Formula, Space group, System, Functional, Remark, Bulk modulus B [GPa]
CaGd3Se4, Cmmm, -, SevenNet-0 (machine-learned potential), not the ground state, 68
WNi7, I4/mmm, -, MACE-MPA-0 (machine-learned potential), -, 209
TiPt2Al, P4/mmm, -, HSE12, -, 216
Mg6PbO8, Fm-3m, -, DFT-PBEsol, -, 127
Sc3Cd2In, P4/mmm, -, DFT-r2SCAN, -, 74
TlIn4I5, R-3m, -, DFT-HSE06, -, 14
AgCu2AlTe4, I-42m, -, DFT-r2SCAN, -, 54
CdHg2Zn2Se5, R3m, using the CdHg2Zn2S5 cell parameters, Stillinger-Weber (force field), -, 86